First-principles data

Formula & Space group & Case & Method & Remark & net magnetization [Bohr magnetons per atom] \\
\hline
HFeS₂ & Cmcm & - & WC & - & 0.18 \\
V₆GaSi & Pm3̄ & under biaxial strain of +3% in the (001) plane & vdW-DF-cx & - & 0.00 \\
Pb₂TiTaO₆ & P4/mmm & - & LDA & doubtful & 0.00 \\
barium nickel tantalate & P3̄m1 & - & PBEsol & - & 0.13 \\
Fe₂CoPd & P4mm & using the Fe₂CoNi cell parameters & RPBE & - & 1.88 \\
SrFe₂Nb₂O₉ & Aea2 & - & PBE+U & - & 0.00 \\
TaTiO4 & Cmmm & - & HSE06 & - & 0.17 \\
MnFe2Pd4Pt5 & Pmm2 & +2% uniaxial strain along [010] & revPBE & - & 1.09 \\